Within r²SCAN-D4//ωB97X-D3(BJ), the reactant complex of the gas-phase abstraction Ru(dmpd)2 + CH3 → Ru(CH3C(CH2)CHC(CH2)CH2)(dmpd) + CH4 (doublet; dmpd: 2,4-dimethylpentadienyl) (remark: not checked against measurements) is found to have an enthalpy minus the summed enthalpies of the isolated reactants, all at 298 K of -2.5 kJ/mol.

Within PW6B95-D3(BJ)//ωB97X-D3(BJ), the reactant-complex minimum on the gas-phase potential energy surface for the oxidative addition Ru(CO)4 + SiH2Cl2 → Ru(SiH2Cl)Cl(CO)4 (singlet spin state) (remark: not checked against measurements) is found to have an enthalpy minus the summed enthalpies of the isolated reactants, all at 298 K of -24.6 kJ/mol.